crystal; system; theory; remark; electronic reaction energy [eV]; reaction free energy with each gas at 1 bar (200 °C) [eV]; reaction free energy with each gas at 1 bar (300 °C) [eV]; reaction free energy with each gas at 1 bar (400 °C) [eV]
reaction 8 AlH3(N(CH3)3)(g) + TaI5(g) → Al3Ta(s) + 5 AlH2I(g) + 8 N(CH3)3(g) + 7 H2(g); -; RPBE//rev-vdW-DF2; this method missed its lab check, putting depositions too far uphill; -0.32; -8.07; -9.53; -10.99
reaction Ir(EtCp)(cod)(g) + SiHCl3(g) + 7/2 H2(g) → IrSi(s) + cyclo[C(CHCH3)CHCHCHCH](g) + 2 C2H4(g) + C2H2(g) + 2 CH4(g) + 3 HCl(g); cod: 1,5-cyclooctadiene; r²SCAN+rVV10//rev-vdW-DF2; this method missed its lab check, putting depositions too far uphill; 3.12; -0.12; -0.80; -1.47
the reaction Ir(C2H4)2(acac)(g) → Ir(s) + 17/4 C(s) + CO2(g) + 15/4 CH4(g); acac: acetylacetonate; r²SCAN+rVV10//rev-vdW-DF2; this method missed its lab check, putting depositions too far uphill; -4.37; -6.84; -7.31; -7.76
balanced reaction Ru(CO)5(g) + 5 N2O(g) ⟶ Ru(s) + 5 N2(g) + 5 CO2(g); -; r²SCAN+rVV10//rev-vdW-DF2; this method missed its lab check, putting depositions too far uphill; -14.59; -17.09; -17.57; -18.06
reaction Ni(dmap)2(g) + 1/3 Si3H8(g) → NiSi(s) + 2 CH3N(CH3)CH2C(CH3)O(g) + 7/3 H2(g); dmap: 1-dimethylamino-2-propoxide; optB88-vdW//rev-vdW-DF2; this method missed its lab check, putting depositions too far uphill; 0.03; -2.69; -3.18; -3.66
reaction NiCp(NO)(g) + 2 SiH4(g) → NiSi2(s) + 2 C2H2(g) + CO(g) + 3 H2(g) + NH3(g); -; optB88-vdW//rev-vdW-DF2; this method missed its lab check, putting depositions too far uphill; 1.25; -1.56; -2.11; -2.68
reaction 2 Ru(acac)3(g) + 12 SiH2Cl2(g) → Ru2Si3(s) + 9 SiCl2(g) + 9 C2H2(g) + 12 CO(g) + 21 H2(g) + 6 HCl(g); acac: acetylacetonate; optB88-vdW//rev-vdW-DF2; this method missed its lab check, putting depositions too far uphill; 52.98; 18.44; 12.32; 6.16
reaction Ti(N(CH3)2)2Cl2(g) + 3/2 [AlI3]2(g) + 7/2 H2(g) → TiAl(s) + 2 AlCl(g) + 2 CH3NCH2(g) + 9 HI(g); -; rev-vdW-DF2; this method missed its lab check, putting depositions too far uphill; 15.78; 10.10; 9.07; 8.06
reaction TiCl4(g) + 4 SiH3CH3(g) → TiSi2(s) + 2 SiCl2(g) + 4 H2(g) + 4 CH4(g), per TiCl4 consumed; -; r²SCAN+rVV10//rev-vdW-DF2; this method missed its lab check, putting depositions too far uphill; 2.15; -0.55; -1.10; -1.65
reaction Co(iPr-dad)2(g) + 3/2 Al(CH3)2Cl(g) → CoAl(s) + 1/2 AlCl3(g) + 23/6 CH3CHCH2(g) + 4 HCN(g) + 7/2 CH4(g); iPr-dad: 1,4-diisopropyl-1,4-diazabutadiene; optB88-vdW//rev-vdW-DF2; this method missed its lab check, putting depositions too far uphill; 4.74; -2.87; -4.30; -5.72
reaction 3 Al(CH3)3(g) + 1/2 [RhCl3]2(g) + 3/2 H2(g) → Rh(s) + 3 Al(CH3)2Cl(g) + 3 CH4(g); -; optB88-vdW//rev-vdW-DF2; this method missed its lab check, putting depositions too far uphill; -7.18; -7.33; -7.41; -7.48
the reaction Ir(C2H4)2Cp(g) + 4 AlH(CH3)2(g) → IrAl(s) + AlCp(g) + 2 Al(CH3)3(g) + 2 C2H4(g) + H2(g) + 2 CH4(g); -; r²SCAN+rVV10//rev-vdW-DF2; this method missed its lab check, putting depositions too far uphill; -4.47; -5.81; -6.11; -6.40